{"formula": "bare Ti(0001)", "case": "surface Ti atom (bonded to 9 Ti, and to Cl and Si of the adsorbate; 0.1 Å above the adsorbate-free surface's top heavy atom) beside reacted SiMe3Cl (split into C3H7Si (on Ti), 2 × H (on Ti) and Cl (on Ti)), coverage 0.84 per nm²", "xc": "r2SCAN ΔSCF on r2SCAN+rVV10 geometries", "remark": "its lab check passed, but had no case like this; other products may be lower", "BE(Ti 2p3/2) relative to the Fermi edge with single-line experimental calibration [eV]": 453.79, "titanium 2p3/2 core-electron binding energy shift (ΔCEBE) from the same level in the substrate [eV]": 0.07, "Ti 2p3/2 initial-state shift vs. the substrate line [eV]": 0.25, "final-state relaxation term in BE(Ti 2p3/2) − BE(substrate Ti 2p3/2) [eV]": -0.18}
{"formula": "H3O⁺-assisted cleavage of the Si-Si bond in the silicon model cluster SiH(SiH3)(OH)-SiH3 by HF in water", "case": "with 3 extra water molecules treated explicitly, 1 mol L⁻¹ preassembled etchant, via an associative pathway", "xc": "DLPNO-CCSD(T)/CBS//B3LYP-D4 plus ωB97M-V/SMD solvation", "remark": "this method missed its lab check; the change with temperature is unreliable", "log10 of the pseudo-first-order Eyring rate constant per bond in s⁻¹ at 80 °C and 1 mol/L preassociated etchant": -6.8}
{"formula": "hydroxylated β-Ga2O3(010), with 5.8 terminal OH and 5.8 bridging OH per nm²", "case": "reaction O-H* + Ti(OiPr)4 → O-Ti(OiPr)3* + iPrOH (first ligand exchange), 1.37 nm² cell", "xc": "HSE06-D3(BJ)//r2SCAN+rVV10", "remark": "not checked against measurements", "ΔE_ads before reaction (negative if bound) [eV]": -1.69, "reaction energy ΔE, separated reactants → separated products [eV]": -0.46, "ΔE_rxn from the separated reactants to the separated products, at the most favourable site found [eV]": -1.86, "reaction energy ΔE, separated reactants → adsorbed products (before desorption) [eV]": -1.70, "energy cost of desorbing the gaseous product from the surface [eV]": 1.24}
{"formula": "TiRu", "sg": "Pm-3m", "case": "hafnium diffusing by the vacancy mechanism, Ti-substitutional, in a pair with V_Ti, rich limits at Δμi = 0 or zero vacancy formation energy, whichever is reached first, without other compounds", "xc": "PBEsol on r2SCAN geometries", "remark": "the same calculation in r2SCAN missed its lab check; diffusion in real samples may be far faster", "Ea for diffusion, equilibrium cv, Ru-rich [eV]": 4.81, "Ea for diffusion, equilibrium cv, Ti-rich [eV]": 6.32}
{"formula": "Dy2O3", "sg": "Ia-3", "case": "interstitial Mo, in the growth that favours it most, with chemical potentials relative to the elements of 0 eV for Mo", "xc": "r2SCAN with HSE06 band edges", "remark": "a lower state may be missing; the guest's 4f shell is frozen; not checked against measurements", "ΔEf(q = +1) with the Fermi energy at the VBM [eV]": 0.90}
{"formula": "(131) twin-boundary diffusion of interstitial F in C54 TiSi2", "case": "taking a as the shortest and c as the longest cell axis", "xc": "DFT (r2SCAN)", "remark": "not checked against measurements", "[10-1] migration barrier [eV]": 1.07, "migration energy barrier for the in-plane direction perpendicular to [10-1] [eV]": 1.28}
{"formula": "an extra H atom in amorphous Ru80P20", "case": "in one cell, at the most stable site, with nearby atoms Ru 1.87, Ru 1.89, Ru 1.97, Ru 2.04, Ru 2.05 Å away", "xc": "DFT (r2SCAN)", "remark": "a learned potential made the glass", "ν_min of the three H modes (host fixed) [cm⁻¹]": 423, "median of the three hydrogen vibration frequencies in the frozen-host approximation [cm⁻¹]": 851, "H vibrational frequency (frozen host, highest of three modes) [cm⁻¹]": 900}
{"formula": "diffusion of H toward the bulk at the stepped Rh(211) surface", "case": "most weakly bound H of a 9.9 atoms/nm² adlayer (7 per cell), others left on the surface, from its most stable surface site to the most stable site up to 2.15 Å deep, no tunneling", "xc": "RPBE + harmonic transition-state theory on rescaled rev-vdW-DF2 geometries and vibrations", "remark": "not checked against measurements; the saddle leads to a state with another adatom moved", "log10 k (k in s⁻¹) at 200 °C": 5.1, "log10 k (k in s⁻¹) at 300 °C": 6.5, "log10 k (k in s⁻¹) at 400 °C": 7.5}
{"formula": "4H-silicon carbide", "sg": "P63mc", "case": "C_Si–C_Si center, 4H polytype, charge +1, C1 symmetry, local vibrational mode: the highest of 5", "xc": "RPBE at r2SCAN's lattice", "remark": "may lie within the host's longitudinal optical band", "harmonic vibrational frequency [cm⁻¹]": 999}
{"formula": "heavily doped GaSb (F-43m) with 1.56% substitution of Ga by Si ([Si] = 2.7×10²⁰ cm⁻³)", "case": "periodic supercell, dopant charge state q = 0, undoped r2SCAN+rVV10 cell parameters, site point group -43m", "xc": "DFT (r2SCAN)", "remark": "not checked against measurements", "average Si nearest-neighbor distance [angstrom]": 2.622, "shift of Si away from its nominal lattice site [angstrom]": 0.00, "mean NN distance dNN of the replaced atom (undoped host) [angstrom]": 2.643}
{"formula": "zinc-blende gallium arsenide", "case": "Ga_As–B_Ga center, charge +1, spin 1/2, about Cs symmetry, nucleus: As with 1 B at 2.14 Å and 3 Ga at 2.47 to 2.49 Å, 3.47 Å from the atom with the most spin, mean of 2 alike", "xc": "PBEsol on HSE06 geometries", "remark": "probably depends on the cell's size; the isotropic part lacks core polarization; in a test radical the isotropic part was over 25% off the all-electron value", "isotropic part of the ⁷⁵As hyperfine interaction [MHz]": 17.2, "⁷⁵As anisotropic hyperfine constant b (A∥ = a + 2b) [MHz]": 4.03}
{"formula": "bare Cu(111) slab", "case": "C atom (bonded to 2 H, C and P) of intact adsorbed BuPO3H2, adsorbate coverage of 0.67 per nm²", "xc": "r2SCAN ΔSCF on r2SCAN+rVV10 geometries", "remark": "its lab check passed, but had no case like this", "BE(C 1s) relative to the Fermi edge with single-line experimental calibration [eV]": 285.12}
{"formula": "B3 aluminum arsenide", "case": "point defect Ge_As, q = +1, 2 unpaired spins, without phonon-carrier scattering", "xc": "PBEsol (partly with r2SCAN force constants) + T-matrix and Boltzmann transport", "remark": "the same calculation in r2SCAN missed its lab check on dopants that give free carriers; the defect's scattering is probably a little low; leaves out scattering by the defect's spin or reorientation; rough, as its electronic state depends on the k-points; sensitive to a small gap between the defect's levels", "defect concentration nd that lowers κL by 10% at room temperature [cm⁻³]": 6.3e+18, "defect concentration nd that lowers κL by 50% at room temperature [cm⁻³]": 8.3e+19}
{"formula": "an NbOI2-type monolayer of TiOF2", "case": "relaxed from a polar start", "xc": "PBEsol with spin-orbit coupling", "remark": "not checked against measurements; the polar form is unstable; another form is lower than the polar one", "vacuum-aligned VBM at Γ (upper-side vacuum) [eV]": -8.051, "Γ-point CB edge position vs. top vacuum level [eV]": -5.112}
{"formula": "Si (Fd-3m) with S on 3.12% of the Si sites (1.5×10²¹ cm⁻³)", "case": "periodic array of neutral dopants, at the undoped r2SCAN lattice, no spin-orbit coupling", "xc": "DFT (r2SCAN)", "remark": "not checked against measurements; its carriers are neither clearly free nor bound; the conduction band edge is ill-defined", "doping-induced shift of the lowest level of the split conduction band edge [eV]": -0.325, "CB-edge spectral weight in the lowest split level [%]": 62, "doping-induced energy shift of the second level from the bottom of the split CB edge manifold [eV]": 0.244, "unfolded spectral weight of the second-lowest component of the split conduction band minimum [%]": 31}
{"formula": "bare TiN(100)", "case": "surface Ti atom (bonded to 5 N, and to N of the adsorbate; 0.4 Å above the adsorbate-free surface's top heavy atom) beside intact adsorbed NH, coverage 0.86 per nm²", "xc": "r2SCAN ΔSCF on r2SCAN+rVV10 geometries", "remark": "its lab check passed, but had no case like this; a bond of the surface opens", "titanium 2p3/2 core-electron binding energy shift (ΔCEBE) from the same level in the substrate [eV]": 0.37, "Ti 2p3/2 initial-state shift vs. the substrate line [eV]": -0.45, "final-state relaxation term in BE(Ti 2p3/2) − BE(substrate Ti 2p3/2) [eV]": 0.82}
{"formula": "Si dangling bond (back-bonded to two Ge and one O) near the HfO2/SiO2/Si0.75Ge0.25(001) interface with Si0.75Ge0.25 strained to Si", "case": "0.4 Å into the Si0.75Ge0.25 from interface 4, the lower (001) face of Si0.75Ge0.25 against SiO2, total charge 0, reaction: Si• + HF → Si-F + H", "xc": "r2SCAN+rVV10", "remark": "one path at one site in one model; the released atom ends up bonded, not free; an end point may not be fully relaxed; the path dips below its start; not checked against measurements", "ΔEIS vs. DB⁰ + HF(g) [eV]": -1.00}
{"formula": "atomic layer deposition (thermal) of nickel on Ni(111) from Ni(tmeda)Cl2 and then Zn(C2H5)2", "case": "doses: 10 Pa for 2 s then 100 Pa for 10 s, with 5 s purges, tmeda: tetramethylethylenediamine", "xc": "a mean-field microkinetic model on rev-vdW-DF2 (worse than guessing on published processes)", "remark": "this model missed its lab check; the model has no sink for the precursor's carbon, so any that stays limits growth; no growth of Ni, with solid C favoured; that may be false, as this functional puts deposition too far uphill; a gap in growth may be false, as a full layer can jam in the model", "net number of Ni atoms deposited per unit area per cycle at 400 °C [atoms/nm²]": 0.028}
{"formula": "Si4O5N2 glass", "case": "reaction Si-O + H2 → Si-H + H-O of one molecule with one Si-O bond, one representative site, d(Si–O) = 1.62 Å, ∠Si–O–Si = 124°, attacked Si bound to 3 O + 1 N, leaving O to 2 Si", "xc": "PBE0-D3(BJ) on r2SCAN+rVV10 geometries", "remark": "a learned potential made the glass", "computed gamma-point energy gap of the simulation cell before exposure to the molecule [eV]": 6.73, "computed HOMO–LUMO gap of the reactant-complex cell at Γ [eV]": 6.76}
{"formula": "CHOH adsorbed on Ru(0001) precovered with p-cymene at 0.6 molecules per nm²", "case": "1.59 nm² cell, cymene: p-cymene", "xc": "rev-vdW-DF2", "remark": "an adsorbed state may be short-lived", "Bader charge on the adsorbate (net) [e]": -0.43, "adsorbate-induced work function change [eV]": -0.15, "highest harmonic vibrational frequency of the adsorbate [cm⁻¹]": 3495}
{"formula": "interstitial H in amorphous In-Sn oxide (In:Sn = 1:1)", "xc": "HSE06 (relaxed in HSE06)", "remark": "a learned potential made the glass; not checked against measurements; some of its traps are shallow in r2SCAN, and may ionise in a larger cell", "SD over sites of E(OH beside 2 trapped e⁻) − E(hydride) at q = -1 [eV]": 0.55}
{"formula": "Σ9 (221) twin boundary in B20 CoSi", "xc": "PBEsol + Landauer transport", "remark": "the same calculation in r2SCAN missed its lab check on pure metals' clean boundaries; sensitive to the cell, as the crystal has few channels; its magnetic state is unsure", "area-normalized resistance [fΩ m²]": 26.5, "R̄ [%]": 67.0, "ballistic Landauer conductance per unit area [×10¹⁵ S/m²]": 0.02525}
{"formula": "a-In–Ga–Zn–O with cation ratio In:Ga:Zn = 3:1:2", "case": "O atom (neighbours Ga at 1.88 Å (which has 5 O), Zn at 2.07 Å (5 O), In at 2.08 Å (5 O), Zn at 2.27 Å (5 O); 3.16 Å from the defect) at an O vacancy (charge +2; the missing O was bonded to 3 In; nearest metals In at 2.5 Å, In at 2.6 Å, In at 3.0 Å, Zn at 3.2 Å and Zn at 3.4 Å), 1 eV broadening, energies calibrated against the measured ZnO peak", "xc": "r2SCAN with half a core hole", "remark": "not checked against measurements; a learned potential made the glass", "O K-edge absorption intensity at the top of peak 1 of 3 (as a cross section) [Mb]": 1.26, "O K-edge XAS peak cross-section (peak 2 of 3) [Mb]": 0.84, "σ_abs at the 3rd of 3 O K-edge peaks [Mb]": 0.61}
{"formula": "non-crystalline In-Ga oxide of metal composition In:Ga = 3:1", "case": "O atom (bonded to 3 In and 1 Ga; 3.27 Å from the defect) at an O vacancy holding one H (charge +1; as H on metal; the missing O was bonded to 4 In; nearest metals In at 2.0 Å, In at 2.2 Å, In at 2.4 Å, In at 2.6 Å and In at 3.3 Å)", "xc": "LAK on r2SCAN geometries", "remark": "such values missed their lab check; a learned potential made the glass", "electric quadrupole coupling constant C_Q of the O-17 nucleus [MHz]": 1.25}